Calculated properties

Within optB88-vdW, TaWRu3Co3 (P4mm) (-0.75% biaxial strain in the (001) plane) is found to have a density of states within about 0.2 eV of the Fermi level of 0.851 states/eV per atom, an energy relative to the unstrained cell of 1.557 meV/atom and a mean in-plane stress, positive in tension of -3.050 GPa. An atomically thin sheet of GeBiSbS4 (+0.5% biaxial strain in its plane) was studied in LDA (remark: doubtful), where its electron affinity equals 5.11 eV. FeGe2 (Fmmm) (+1% biaxial strain in the (001) plane) was studied in CHGNet 0.3.0 (machine-learned potential), where its energy relative to the unstrained cell equals 0.961 meV/atom and its mean in-plane stress, positive in tension equals 1.004 GPa. Within PBE, Li2HfF6 (P-31m) is found to have a calculated smallest direct gap of 7.833 eV. Within LDA, WMoNi2 (Pmm2) (remark: doubtful) is found to have a mean Fermi velocity of 3.320 10⁵ m/s. Within optB88-vdW, W3SnS5Se3 (P3m1) (-4.5% uniaxial strain along [11-20]) is found to have a density of states within about 0.4 eV of the Fermi level of 0.180 states/eV per atom. SrMnCoAs2 (I-4m2) (+0.8% biaxial strain in the (001) plane) was studied in PBEsol, where its volume equals 17.6 Å³/atom. Within PBEsol, an atomically thin sheet of MgH2O2 is found to have an electron affinity of 1.13 eV. Zn7S6Se (Imm2) (-1.5% biaxial strain in the (001) plane, other dimensions held) was studied in r2SCAN, where its hole mass (harmonic mean over directions) equals 0.449 m_e, its energy relative to the unstrained cell equals 5.127 meV/atom and its mean in-plane stress, positive in tension equals -2.635 GPa. Within rSCAN, Ag3Zn (Pm-3m) is found to have a mean Fermi velocity of 12.55 10⁵ m/s. AlIn5PAs5 (Pm) was studied in PBEsol, where its volume equals 26.7 Å³/atom. CoPdSi2 (P21) (+1.2% uniaxial strain along [100]) was studied in LDA, where its density of states within about 0.2 eV of the Fermi level equals 0.408 states/eV per atom, its energy relative to the unstrained cell equals 0.831 meV/atom and its uniaxial stress, positive in tension equals 1.801 GPa. Within PBEsol, Mg4ZrTiO8 (C2/m) (+4.5% uniaxial strain along [001]) is found to have a longest distance from O to its first shell of neighbours of 2.132 Å and a mean transverse strain of -1.304 %. ThTi2O6 (C2/c) (+1% uniaxial strain along [010], other dimensions held) was studied in r2SCAN+rVV10 (remark: doubtful), where its hole mass (harmonic mean over directions) equals 2.313 m_e. KTlCl2 (P-3m1) was studied in PBEsol, where its lowest optical phonon at the zone centre (negative if imaginary) equals 42.67 cm⁻¹. Within PBE0@PBE, Rb2TeBr6 (Fm-3m) (on the lattice of Rb2TeCl6) is found to have a calculated smallest direct gap of 3.404 eV.